DFT results

Q: What does HSE06-D3(BJ) give for the band of the Si-O stretch of OH bonded to Si (mixed with the motion of the slab's own bonds; one mode per cell) at the reacting site after the step O-HfBr3* + H2S → O-HfBr2(SH)* + HBr (earlier: HfBr4 binds at O-H and loses Br as HBr) on hydroxylated α-cristobalite SiO₂(101) (single silanols, 4.9 OH/nm²) (1.6 nm² cell) (remark: not checked against measurements; the product may have lower forms)?
A: The out-of-plane IR intensity per cell is 53 km/mol.